First-principles data

TaC (Fm-3m), in tension along [100], other stresses relaxed / r2SCAN (remark: past the first instability in r2SCAN) / lowest phonon frequency at 7.5% tensile strain (small-supercell wavevectors, translational modes excluded, negative if imaginary) -1.78 THz / lowest phonon frequency at 12.5% tensile strain (small-supercell wavevectors, translational modes excluded, negative if imaginary) -3.33 THz
amorphous Al2O3 surface with an OH density of 7.2 nm⁻², reaction MoCl5 → MoCl4* + Cl* at a full inhibitor layer of 1-octanethiol (bound by OctSH + OH* → C8H17S* + H2O; 4.5 per nm²), less one molecule per cell,, 1.11 nm² cell, gas at 10 Pa / transition-state theory on HSE06-D3(BJ)//r2SCAN+rVV10 (remark: not checked against measurements; a product has no bond to the surface, and might desorb; a surface atom is drawn up, over an unknown barrier; from a constrained structure, not a true saddle; its electronic state is in doubt; one patch of a glass that a learned potential made; the product can fall back, so it assumes a further step that takes 1 s; the slab has a lower form; with estimated vibrations) / lg(r_net / s⁻¹) per site, competing pathways excluded, T = 250 °C -8.0 / lg(r_net / s⁻¹) per site, competing pathways excluded, T = 400 °C -9.2 / lg(r_net / s⁻¹) per site, competing pathways excluded, T = 550 °C -10.0
the gas-phase dissociative ionization e⁻ + SnCl4(NH3) → SnCl4 + NH3⁺ + 2 e⁻ / r2SCAN-D4//ωB97X-D3(BJ) (remark: not checked against measurements) / thermodynamic threshold (T = 0 K) 10.59 eV
gas-phase dissociative electron attachment e⁻ + AlMeBr → AlBr + CH3⁻ / PBE0-D3(BJ)//ωB97X-D3(BJ) (remark: not checked against measurements) / thermodynamic threshold (T = 0 K) 1.65 eV
the gas-phase dissociation Ti(C5Me5)(OMe)3⁻ → Ti(OMe)3 + C5Me5⁻ / ωB97M-V//ωB97X-D3(BJ) (remark: not checked against measurements) / dissociation energy at 0 K 2.16 eV
single Sc atom on free-standing monolayer 1H-MoSe2 with a V_MoSe6 vacancy complex (one Mo and its six Se neighbours missing) / RPBE on r2SCAN+rVV10 geometries (remark: the same calculation in r2SCAN+rVV10 missed its lab check; includes a lasting relaxation of the sheet; the empty opening is metastable) / E_bind at the most favourable binding site, free-atom reference, positive when bound 6.29 eV / energy at the most stable site relative to an adatom on the pristine sheet -4.99 eV
isolated neutral Ar–Sr diatomic system, lowest electronic state found, relative to the separate atoms / scalar-relativistic CCSD(T) (remark: not checked against measurements) / V(r = 1.6 Å) 18.93 eV / V(r = 1.8 Å) 9.799 eV / V(r = 2 Å) 5.002 eV / V(r = 2.2 Å) 2.562 eV / V(r = 2.4 Å) 1.356 eV / V(r = 2.6 Å) 0.766 eV
unsupported (001) nanosheet comprising 6 cationic layers of antipolar Pbca-Hf0.5Zr0.5O2, indexed on a 10.0 × 5.2 × 5.1 Å cell, Hf and Zr in alternate planes, at +3% biaxial strain, bare / r2SCAN+rVV10 (remark: not checked against measurements) / bulk stress σ_xx at the same strain (x along the 5.39 Å in-plane cell edge, tension positive) 14.53 GPa / in-plane normal stress of the equally strained bulk transverse to the 5.39 Å lattice vector (positive in tension) 13.25 GPa / absolute off-diagonal in-plane stress σ_xy of the equally strained bulk crystal (x ∥ 5.39 Å lattice vector) 0.01 GPa / tensile surface stress along the 5.39 Å in-plane lattice vector (compression negative) -3.85 N/m / surface stress τ transverse to the 5.39 Å unit-cell edge (τ > 0 tensile) -3.99 N/m / absolute off-diagonal component of the surface stress tensor, with one axis along the 5.39 Å cell edge 0.01 N/m
single Ru adatom on a free-standing pristine GaS monolayer / r2SCAN+rVV10 (remark: this method missed its lab check; the highest hop lies on one face, not in the crossing) / transition-state energy for penetration relative to the free atom -1.46 eV / E_f of the penetration transition state (μ_Ru = bulk Ru) 5.21 eV
ZrO2 (Pca21), point defect W_Zr / r2SCAN with HSE06 band edges / no-phonon line energy for hole trapping by the defect in charge state +1 3.13 eV / lattice relaxation energy for hole capture by the +1 charge state 0.84 eV / average vibrational quantum for hole capture by a center of charge +1 76 meV / lower limit of the Huang-Rhys parameter for hole capture at q = +1 11.0 / classical activation barrier to radiationless hole capture at a centre of charge +1 1.56 eV / emission bandwidth at room temperature for hole capture by a center of charge +1 0.63 eV
Si3N4 (P63/m), β-Si3N4-type structure, in hydrostatic tension / r2SCAN / 3B (3 × bulk modulus) 765 GPa
bare Mo(110), reaction C5H7O2* + H2O → Hacac + OH* at a full inhibitor layer of acetylacetone (enol) (bound by Hacac → C5H7O2* + ½ H2; 3.3 per nm²), 1.54 nm² cell, gas at 10 Pa / transition-state theory on rev-vdW-DF2//r2SCAN+rVV10 (remark: r2SCAN+rVV10 missed its lab check on layers' densities and losses; a higher saddle may lie on the way; includes a rearrangement of the surface; the reference surface relaxed to a lower form; with estimated vibrations) / activation energy for reaction out of the adsorbed state from the Arrhenius equation at 250 °C 0.61 eV / log10(k/s⁻¹) from the adsorbed state at 250 °C 7.5
beta-Ga2O3, point defect V_O, on the O site with 3 Ga neighbours at a mean 1.91 Å, net spin 1 μB at charge +1 and 0 μB at charge 0, in a metastable form at charge 0 / DD-r2SCAN + one-dimensional multiphonon theory with HSE06 coupling (remark: one charge is never the lowest (negative U); the host also self-traps holes; from an extrapolated curve; such values missed their lab check badly, and real capture can be far faster) / hole capture cross section by direct multiphonon emission at room temperature for the defect in charge state 0 2.6e-24 cm²
aqueous-phase F⁻ attack that cleaves the Si–N bond of the SiN_x model cluster Si(NH2)2F-NHSiH3, 6 further explicit waters, etchant at 1 mol/L, associative path / LC-ωPBE-D3(BJ)/SMD//B3LYP-D4 (remark: this method missed its lab check; the change with temperature is unreliable; probably overstates the barrier, as another protonated group would leave first; ωB97M-V's Si-N barriers are far below those from measured etch rates) / lg(k/s⁻¹) per bond from Eyring theory at 80 °C and c(etchant) = 1 mol/L 3.9
WOF(a) → WF(a) + O(a) on the Si-terminated (112) face of the tetragonal polymorph of WSi2 / harmonic transition-state theory on optB88-vdW//rev-vdW-DF2 (remark: the same calculation in rev-vdW-DF2 missed its lab check on barriers; the surface itself rearranges) / base-10 logarithm of the per-site reverse rate constant in s⁻¹ at 300 °C and unit coverages 2.9
bare Cu(111), C atom (bonded to 2 C and S) of intact adsorbed PhSH, coverage 1.14 per nm² / PBEsol ΔSCF on r2SCAN+rVV10 geometries (remark: its lab check passed, but had no case like this) / Fermi-referenced C 1s XPS binding energy calibrated to a single measured peak 285.24 eV